First-principles data

According to rev-vdW-DF2, the band of the bend of GeH bonded to Ge and two Si (the lower in wavenumber of 2 such; one mode per cell) at the reacting site after the step H2O(g) → OH* + H* (at the two atoms of one dimer (bare Ge and bare Ge)) on Si(001)-(2×1) slab with the remaining surface sites passivated by hydrogen (2.4 nm² supercell) (remark: not checked against measurements; the product may have lower forms) has an out-of-plane IR intensity per cell of 0.6 km/mol.

According to DFT-PBEsol, the band of the O-H stretch of weakly hydrogen-bonded OH bonded to Si (one mode per cell) at the reacting site after the step O-H* + Ir(MeCp)(chd) → O-Ir(chd)* + MeCpH (chd = 1,3-cyclohexadiene) on low-cristobalite SiO2(101) (single-silanol coverage: 4.9 nm⁻²) (1.6 nm² supercell) (remark: not checked against measurements; the product may have lower forms; rough, from few k-points) has an infrared band strength per cell, summed over the two in-plane axes of 350 km/mol.

At the DFT-PBEsol level, the band of the twist of CH2 bonded to C and Si (mixed with the rock of CH3 bonded to C; one mode per cell) at the reacting site after the step O-H* + Si(nPr)Cl3 → O-Si(nPr)Cl2* + HCl on hydroxylated α-Al2O3(0001), with 15.3 bridging OH per nm² (1.4 nm² cell) (remark: not checked against measurements; the product may have lower forms; rough, from few k-points) shows an infrared band strength per cell, summed over the two in-plane axes of 5.6 km/mol.

According to DFT-PBEsol, the band of the Hf-O stretch of O bonded to three Hf and Si (one mode per cell) at the reacting site after the step O-H* + Si(nPr)Cl3 → O-Si(nPr)Cl2* + HCl on hydroxylated monoclinic HfO2(-111), with 2.3 terminal OH and 2.3 bridging OH per nm² (1.3 nm² cell) (remark: not checked against measurements; the product may have lower forms; less sure, as it couples to atoms that were held) has an out-of-plane IR intensity per cell of 0.0 km/mol.